Compound	Space group	Case	Theory	Remark	Result
MgZr31Ga16	Fmm2	-	r2SCAN	-	atomic volume 20.4 Å³/atom
BaLaTi2O6	P4/mmm	-	r2SCAN	the magnetic order is undecided	max. atomic moment 0.07 μ_B; saturation magnetization 0.02 T; Fermi-level spin polarization magnitude 4 %; ferromagnetic stabilization energy relative to the lowest competing magnetic order 0.0 meV per magnetic atom
chalcopyrite As2SiZn	I-42d, no. 122	(110) surface	RPBE	-	ΔE_H (RPBE) -0.02 eV
La3GaO	Pm-3m	-	r2SCAN+rVV10	-	atomic volume 24.8 Å³/atom
Bi4S5Se	P2_1/m, no. 11	-	r2SCAN+rVV10	no self-trapped carrier was found	hole self-trapping energy 0.00 eV
AgC2N3	P3121	-	r2SCAN+rVV10	-	D_calc 3.60 g/cm3; formation energy with respect to competing phases 411 meV atom⁻¹; cohesive energy per atom 5.11 eV/atom
orthorhombic O3PbZr	-	point defect Cu_Pb	r2SCAN, against HSE06's band edges	-	donor level below the CBM 2.92 eV; acceptor level above the VBM 2.03 eV; deepest defect level measured from the nearest band edge 1.83 eV
Hf3Ti2Ge3	P63/mcm	(0001) surface	PBEsol	-	E_vac − EF 3.48 eV
Ge3PbSe4	R3m, no. 160	-	r2SCAN+rVV10	-	D_calc 6.01 g/cm3; formation energy with respect to competing phases 77 meV atom⁻¹; cohesive energy per atom 3.54 eV/atom
rock-salt BaO	-	point defect Cu_i	r2SCAN, against HSE06's band edges	-	deepest defect level measured from the nearest band edge 1.14 eV
Ti2N	P4/mmm	-	r2SCAN	-	elongation ratio of the Wulff shape 1.24; degree of flatness of the equilibrium particle shape 1; surface area fraction of the dominant form on the equilibrium crystal shape 68 %; area-averaged γ of the equilibrium crystal shape (ECS) 1.877 J/m²; formation energy at a particle size of 5 nm -1.145 eV/atom
N2Sr	I4/mmm, no. 139	-	r2SCAN+rVV10	-	max. atomic moment 0.26 μ_B; saturation magnetization 0.00 T; Fermi-level spin polarization magnitude 0.00 %; ferromagnetic stabilization energy relative to the lowest competing magnetic order -60 meV per magnetic atom